First-principles data

Compound & Space group & Case & Functional & Calculated bandgap energy [eV] \\
\hline
(100) monoclinic Co$_3$PtPd$_2$ surface & No. 12 & t$_{film}$ = 16.4 Å & DFT-HSE06 & 0.00 \\
Zr2TiSe3Te3 & Cm & sheet, 2 layers & HSE06+D3(BJ) & 0.00 \\
Sr2Ni2As2N & C2/m & (010) surface, 5.9 Å film & DFT-r2SCAN & 0.00 \\
(100) tetragonal Sc$_2$S surface & No. 129 & t$_{film}$ = 10.8 Å & DFT-HSE06 & 0.00 \\
PdAuSn6Sb2 & C2 & (100) surface, 17.4 Å film & DFT-HSE06 & 0.00 \\
(100) tetragonal Ta$_7$Nb surface & No. 139 & t$_{film}$ = 9.3 Å & DFT-HSE06 & 0.00 \\
orthorhombic Ti$_2$IrRh & No. 63 & - & DFT-r2SCAN & 0.00 \\
(110) tetragonal Pt$_5$Ag$_4$ surface & No. 139 & t$_{film}$ = 12.0 Å & HISS & 0.00 \\